α-cristobalite SiO2(101) with 4.9 single silanols per nm², reaction La-O-H* + Sn(NMe2)4 → La-O-Sn(NMe2)3* + HNMe2 (next cycle's ligand exchange; following O-H* + LaCp3 → O-La(C5H5)2* + CpH and then O-La(C5H5)2* + H2O → O-La(C5H5)(OH)* + CpH and then O-La(C5H5)(OH)* + H2O → O-La(OH)2* + CpH; the grafted La is bonded to two O and two OH of the surface), 1.63 nm² cell by transition-state theory on HSE06-D3(BJ)//r²SCAN+rVV10 (remark: r2SCAN+rVV10 missed its lab check on barriers; the products lie above the transition state; the reference surface relaxed to a lower form; the starting fragment isn't quite the equation's) → log10 k for the surface reaction of the adsorbed reactant (k in s⁻¹, 100 °C) 11.5, log10 k for the surface reaction of the adsorbed reactant (k in s⁻¹, 200 °C) 11.6, log10 k for the surface reaction of the adsorbed reactant (k in s⁻¹, 300 °C) 11.6, log10 k for the surface reaction of the adsorbed reactant (k in s⁻¹, 400 °C) 11.6
a-Si3N4 with 4.3 NH2/nm² and 4.3 NH/nm², etch step (*N)3Si(NH2) + HF(g) + NH3(g) → (*N)3SiF + NH3(g) + NH3(g) (HF replacing NH2, with NH3 as the proton's relay), at the Si atom initially coordinated to four N atoms at 1.72, 1.75, 1.77 and 1.77 Å, breaking the 1.72 Å bond, 1.16 nm² supercell by transition-state theory on RPBE//r²SCAN+rVV10 (remark: r2SCAN+rVV10 missed its lab check on barriers; its edge-sharing tetrahedra may be unusually reactive; one patch of a glass that a learned potential made; one site of one small amorphous model; the barrier may be largely the molecule's release from another site; the surface is metastable, as it has a lower form) → log₁₀ of the surface reaction rate constant k (s⁻¹) from the adsorbed state at 25 °C -10.3, log₁₀ of the surface reaction rate constant k (s⁻¹) from the adsorbed state at 250 °C -0.4, log₁₀ of the surface reaction rate constant k (s⁻¹) from the adsorbed state at 600 °C 4.9
Ge(100)-(2×1), with one H on each dimer atom, reaction Ge-H* + ZrCp(NMe2)3 → Ge-Zr(C5H5)(NMe2)2* + HNMe2 (ligand exchange on a hydrogen-ended surface), 1.28 nm² cell by transition-state theory on HSE06-D3(BJ)//r²SCAN+rVV10 (remark: not checked against measurements; a lower path may exist) → log10 k (s⁻¹) for barrier crossing from the adsorbed state, 100 °C 9.6, log10 k (s⁻¹) for barrier crossing from the adsorbed state, 200 °C 10.2, log10 k (s⁻¹) for barrier crossing from the adsorbed state, 300 °C 10.7, log10 k (s⁻¹) for barrier crossing from the adsorbed state, 400 °C 11.0